Calculated properties

[rev-vdW-DF2] lead indium iodide (Pb2InI5) (I4/mcm, no. 140): density = 6.53 g/cm³, energy above competing phases = 12 meV/atom
[r²SCAN] calcium lanthanum tin oxide (CaLa2SnO6) (R-3, no. 148): density = 6.11 g/cm³, energy above competing phases = 32 meV/atom, cohesive energy = 6.10 eV/atom
[r²SCAN] CeTh2B6C3 (R-3m, no. 166): density = 7.89 g/cm³, energy above competing phases = 3 meV/atom, cohesive energy = 6.91 eV/atom, states at Fermi level = 0.35 per eV per atom
[r²SCAN] Mo4Cr3 (I4/mmm), no spin: density = 9.21 g/cm³, cohesive energy = 4.51 eV/atom, states at Fermi level = 0.656 per eV per atom
[r²SCAN+rVV10] Pb3GeI8 (R-3m, no. 166): density = 5.84 g/cm³, energy above competing phases = 10 meV/atom, cohesive energy = 2.70 eV/atom
[r²SCAN+rVV10] CdAlSbS (Cc, no. 9): density = 4.59 g/cm³, energy above competing phases = 66 meV/atom, cohesive energy = 3.26 eV/atom
[r²SCAN] calcium manganese tin oxide (Ca47MnSn16O16) (I4/mmm, no. 139): density = 3.82 g/cm³, energy above competing phases = 17 meV/atom, cohesive energy = 4.26 eV/atom
[r²SCAN] barium molybdenum oxide (Ba3MoO6) (P21/c, no. 14): density = 5.94 g/cm³, energy above competing phases = 23 meV/atom, cohesive energy = 5.67 eV/atom